First-principles data

Compound, Space group, System, Method, Remark, Principal ¹¹⁹Sn hyperfine value (smallest in size) [MHz], Principal ¹¹⁹Sn hyperfine value (middle in size) [MHz], Principal ¹¹⁹Sn hyperfine value (largest in size) [MHz]
rutile O2Sn, "P4_2/mnm, No. 136", "Al atom occupying a Sn lattice site (Al_Sn), charge 0, spin 1/2, about C2v symmetry, nucleus: Sn with 6 O at 2.03 to 2.21 Å, 2.21 Å from the atom with the most spin, mean of 2 alike", HSE, the isotropic part lacks core polarization, 103, 108, 124